Computed values

Q: What does HSE06 hybrid DFT give for Mo5SiB2 in I4/mcm (r2SCAN structure)?
A: The areal ballistic conductance for transport normal to the (001) plane is 0.781 ×10¹⁵ S/m², the areal ballistic conductance for transport normal to the (100) plane is 0.653 ×10¹⁵ S/m², the areal ballistic conductance for transport normal to the (110) plane is 0.661 ×10¹⁵ S/m², the areal ballistic conductance for transport normal to the (101) plane is 0.716 ×10¹⁵ S/m² and the areal ballistic conductance for transport normal to the (111) plane is 0.699 ×10¹⁵ S/m².

Task: estimate the r2SCAN meta-GGA result for Cd3Y in Cmcm (r²SCAN geometry, c < a < b setting).
Answer: areal ballistic conductance for transport normal to the (111) plane 0.521 ×10¹⁵ S/m²

Q: What does DFT (PBEsol) give for IrLuGe in Pnma (r2SCAN cell and atomic positions, with c > a > b)?
A: The areal ballistic conductance for transport normal to the (111) plane is 0.250 ×10¹⁵ S/m².

Q: What does HSE06 hybrid DFT give for Au3Rb2 in Immm (structure optimized with r2SCAN, axes chosen so that c > b > a)?
A: The areal ballistic conductance for transport normal to the (111) plane is 0.294 ×10¹⁵ S/m².

Task: estimate the r2SCAN meta-GGA result for Sn4Pd in Ccce (r²SCAN geometry, c < a < b setting).
Answer: areal ballistic conductance for transport normal to the (111) plane 0.396 ×10¹⁵ S/m²

Q: What does DFT (PBEsol) give for AgCa in Cmcm (DFT-r2SCAN optimised structure, a0 < c0 < b0)?
A: The areal ballistic conductance for transport normal to the (111) plane is 0.570 ×10¹⁵ S/m².

Q: What does DFT (PBEsol) give for enargite-type Cu3SbS4 (structure relaxed with r2SCAN, axes chosen so that a > b > c) (remark: its Fermi surface is small, so slight doping could change this greatly; it has a gap, or nearly one, in some functional, so may be no metal)?
A: The areal ballistic conductance for transport normal to the (001) plane is 0.0261 ×10¹⁵ S/m², the areal ballistic conductance for transport normal to the (100) plane is 0.0382 ×10¹⁵ S/m², the areal ballistic conductance for transport normal to the (010) plane is 0.0276 ×10¹⁵ S/m², the areal ballistic conductance for transport normal to the (110) plane is 0.0322 ×10¹⁵ S/m², the areal ballistic conductance for transport normal to the (101) plane is 0.0308 ×10¹⁵ S/m² and the areal ballistic conductance for transport normal to the (011) plane is 0.0263 ×10¹⁵ S/m².

Q: What does LAK give for Hf3Si2 in P4/mbm (structure optimized with r2SCAN)?
A: The areal ballistic conductance for transport normal to the (001) plane is 0.547 ×10¹⁵ S/m², the areal ballistic conductance for transport normal to the (100) plane is 0.438 ×10¹⁵ S/m², the areal ballistic conductance for transport normal to the (110) plane is 0.418 ×10¹⁵ S/m², the areal ballistic conductance for transport normal to the (101) plane is 0.521 ×10¹⁵ S/m² and the areal ballistic conductance for transport normal to the (111) plane is 0.511 ×10¹⁵ S/m².

Task: estimate the HSE06 hybrid DFT result for ZrGeSb in P4/nmm (structure optimized with r2SCAN).
Answer: areal ballistic conductance for transport normal to the (001) plane 0.203 ×10¹⁵ S/m², areal ballistic conductance for transport normal to the (100) plane 0.518 ×10¹⁵ S/m², areal ballistic conductance for transport normal to the (110) plane 0.441 ×10¹⁵ S/m², areal ballistic conductance for transport normal to the (101) plane 0.479 ×10¹⁵ S/m² and areal ballistic conductance for transport normal to the (111) plane 0.431 ×10¹⁵ S/m²

Task: estimate the LAK result for Pt3Si in Pnma (r²SCAN geometry, c < a < b setting).
Answer: areal ballistic conductance for transport normal to the (111) plane 0.258 ×10¹⁵ S/m²

Task: estimate the r2SCAN meta-GGA result for Zn3Y in Pnma (r2SCAN cell and atomic positions, with c > a > b).
Answer: areal ballistic conductance for transport normal to the (001) plane 0.322 ×10¹⁵ S/m², areal ballistic conductance for transport normal to the (100) plane 0.426 ×10¹⁵ S/m², areal ballistic conductance for transport normal to the (010) plane 0.488 ×10¹⁵ S/m², areal ballistic conductance for transport normal to the (110) plane 0.472 ×10¹⁵ S/m², areal ballistic conductance for transport normal to the (101) plane 0.431 ×10¹⁵ S/m² and areal ballistic conductance for transport normal to the (011) plane 0.473 ×10¹⁵ S/m²

Q: What does HSE06 hybrid DFT give for Pb3NiLu5 in P6_3/mcm (structure optimized with r2SCAN)?
A: The areal ballistic conductance for transport normal to the (0001) plane is 0.397 ×10¹⁵ S/m², the areal ballistic conductance for transport normal to the (10-10) plane is 0.263 ×10¹⁵ S/m², the areal ballistic conductance for transport normal to the (11-20) plane is 0.263 ×10¹⁵ S/m² and the areal ballistic conductance for transport normal to the (10-11) plane is 0.349 ×10¹⁵ S/m².